Simulation summary

We ran PBEsol on a neutral cobalt vacancy defect (Vac(Co)) (next to 12 Co) in Co7Nb (space group No. 225) (Nb-rich limit, 32-atom supercell) and found that its defect formation energy is 2.52 eV.
When a neutral Ag interstitial in RbAg3Se2 (space group P-3m1) (36-atom cell, from the pure elements) is calculated with r2SCAN, the defect formation energy is 1.52 eV.
When a neutral zirconium-on-antimony antisite (Zr(Sb)) in SnAlZr10Sb4 (space group No. 5) (vs. pure elements, 32 atoms/cell) is calculated with r2SCAN, the defect formation energy is 2.99 eV.
We ran optPBE-vdW on a neutral mercury vacancy defect (Vac(Hg)) (site 2 of 4) in Hg4Cd4S5Te3 (space group No. 6) (vs. pure elements, 32 atoms/cell) (remark: doubtful: it includes the strain energy of another functional's geometry) and found that its defect formation energy is 0.51 eV.
When a neutral platinum-on-magnesium antisite (Pt(Mg)) (next to 8 Mg and 2 Pt) in PtMg11Sr (space group No. 2) (vs. pure elements, 26 atoms/cell) is calculated with PET-OMat-S (machine-learned potential), the defect formation energy is -1.60 eV.
When a neutral iron-on-gallium antisite (Fe(Ga)) in Ga2Co5Fe (space group No. 139) (vs. pure elements, 32 atoms/cell) is calculated with r²SCAN+rVV10 (remark: doubtful: it includes the strain energy of another functional's geometry), the defect formation energy is -0.23 eV.
We ran BEEF-vdW on the neutral oxygen self-interstitial (O(i)) in KTe3O6F (space group No. 148) (vs. pure elements, 44 atoms/cell) (remark: doubtful: it includes the strain energy of another functional's geometry) and found that its defect formation energy is 0.58 eV.
When a neutral Sn vacancy (6-fold site) in ZrCuSn (space group P31m) (27-atom cell, from the pure elements) is calculated with GAM (remark: doubtful: it includes the strain energy of another functional's geometry), the defect formation energy is 3.17 eV.
We ran BEEF-vdW on a neutral Ni vacancy in TiCo2Ni (space group P4/mmm) (32-atom cell, from the pure elements) (remark: doubtful: it includes the strain energy of another functional's geometry) and found that its defect formation energy is 2.03 eV.
When a neutral vanadium-on-zirconium antisite in Mn4VZr (space group No. 216) (vs. pure elements, 24 atoms/cell) is calculated with LDA (remark: doubtful: it includes the strain energy of another functional's geometry), the defect formation energy is 1.59 eV.
We ran PBEsol on a neutral silicon-on-titanium antisite (Si(Ti)) (next to 8 Si and 4 Ti) in V2Ti3ZrSi6 (space group No. 6) (vs. pure elements, 24 atoms/cell) and found that its defect formation energy is 1.63 eV.
When the neutral tin self-interstitial (Sn(i)) in Bi2Sn4P (space group No. 166) (vs. pure elements, 28 atoms/cell) is calculated with r²SCAN+SOC (remark: doubtful), the defect formation energy is 1.21 eV.
We ran PET-OMat-S (machine-learned potential) on a neutral tin-on-selenium antisite (Sn(Se)) (next to 1 In and 5 Sn) in Sn3InSe4 (space group No. 123) (vs. pure elements, 32 atoms/cell) and found that its defect formation energy is 1.55 eV.
We ran HSE06 on a neutral N vacancy (next to 2 Ge and 2 Si) in HfGe3Si2N8 (space group R3m) (28-atom cell, from the pure elements) (remark: doubtful: it includes the strain energy of another functional's geometry) and found that its defect formation energy is 3.56 eV.
When a neutral iron-on-nickel antisite (Fe(Ni)) (next to 4 Co, 4 Ni and 4 Pd) in Ni4PdCo2Fe (space group No. 115) (vs. pure elements, 32 atoms/cell) is calculated with r2SCAN, the defect formation energy is -0.32 eV.
We ran PBEsol on a neutral aluminum-on-gallium antisite (Al(Ga)) (next to 3 P and 1 Sb) in Al2Ga4P3Sb3 (space group No. 6) (vs. pure elements, 24 atoms/cell) and found that its defect formation energy is -0.26 eV.
When a neutral zinc vacancy defect (Vac(Zn)) in Zn2Ti3N (space group No. 213) (vs. pure elements, 24 atoms/cell) is calculated with PBEsol, the defect formation energy is 2.40 eV.
We ran HSE06 on a neutral Al vacancy in In2AlN3 (space group P63mc) (48-atom cell, from the pure elements) (remark: doubtful: it includes the strain energy of another functional's geometry) and found that its defect formation energy is 8.08 eV.
We ran PET-OMat-S (machine-learned potential) on a neutral cobalt vacancy defect (Vac(Co)) in Al6Co2Rh3Ru (space group No. 123) (vs. pure elements, 48 atoms/cell) and found that its defect formation energy is 1.41 eV.
We ran r²SCAN+rVV10 on neutral oxygen at an interstitial site (O(i)) in In3CoY8 (space group No. 186) (vs. pure elements, 24 atoms/cell) (remark: doubtful: it includes the strain energy of another functional's geometry) and found that its defect formation energy is -4.51 eV.
We ran HSE06 on a neutral palladium-on-scandium antisite (Pd(Sc)) (8-fold site) in Ga3PdSc4 (space group No. 123) (vs. pure elements, 32 atoms/cell) (remark: doubtful: it includes the strain energy of another functional's geometry) and found that its defect formation energy is -0.13 eV.
When a neutral iridium vacancy defect (Vac(Ir)) in IrZr3N (space group No. 63) (vs. pure elements, 30 atoms/cell) is calculated with PET-MAD-S 1.6 (machine-learned potential), the defect formation energy is 2.77 eV.
We ran MACE-MPA-0 (machine-learned potential) on a neutral ruthenium-on-silicon antisite (Ru(Si)) in Ru3Sc4Si (space group No. 123) (vs. pure elements, 32 atoms/cell) and found that its defect formation energy is 0.55 eV.
When a neutral gallium-on-platinum antisite (Ga(Pt)) in Ga3PdPt2Mg3 (space group No. 157) (vs. pure elements, 27 atoms/cell) is calculated with rVV10 (remark: doubtful: it includes the strain energy of another functional's geometry), the defect formation energy is 1.82 eV.
When a neutral molybdenum-on-nickel antisite (Mo(Ni)) in Ni3Mo (space group No. 223) (Ni-rich limit, 32-atom supercell) is calculated with r²SCAN+rVV10 (remark: doubtful), the defect formation energy is 1.54 eV.
We ran PBEsol on a neutral Rb vacancy in Rb2CuTaS4 (space group Fddd) (32-atom cell, from the pure elements) and found that its defect formation energy is 3.37 eV.
We ran LDA on a neutral Au-on-Nb antisite in NbAu2 (space group I4/mmm) (27-atom cell, Nb-rich) (remark: doubtful: it includes the strain energy of another functional's geometry) and found that its defect formation energy is 1.20 eV.
When a neutral phosphorus vacancy defect (Vac(P)) (site 3 of 3) in Al3InP3As (space group No. 25) (vs. pure elements, 64 atoms/cell) is calculated with LDA (remark: doubtful: it includes the strain energy of another functional's geometry), the defect formation energy is 4.43 eV.
When a neutral vanadium vacancy defect (Va(V)) in WV3Zr2 (space group No. 166) (vs. pure elements, 24 atoms/cell) is calculated with PET-MAD-S 1.6 (machine-learned potential), the defect formation energy is 2.81 eV.
We ran PET-OMat-S (machine-learned potential) on the neutral iron self-interstitial (Fe(i)) in skutterudite Fe4EuSb12 (vs. pure elements, 34 atoms/cell) (remark: not the ground state) and found that its defect formation energy is 1.04 eV.
We ran PBEsol on a neutral copper vacancy defect (Vac(Cu)) in CuBaPS4 (space group No. 82) (vs. pure elements, 28 atoms/cell) and found that its defect formation energy is 0.38 eV.
We ran r2SCAN on a neutral zinc-on-platinum antisite (Zn(Pt)) in GaZn2PtSc4 (space group No. 166) (vs. pure elements, 32 atoms/cell) and found that its defect formation energy is 1.92 eV.